InGaZnO₄ in the amorphous phase, O atom (bonded to 2 In and 1 Ga; 2.97 Å from the defect) at an O vacancy (charge +2; the missing O was bonded to 1 In and 3 Zn; nearest metals Zn at 2.0 Å, Zn at 2.1 Å, In at 2.3 Å, Zn at 2.6 Å and In at 3.2 Å) by LAK on r²SCAN geometries (remark: such values missed their lab check; a learned potential made the glass; the sign means little, as η is near 1) => ¹⁷O C_Q -3.56 MHz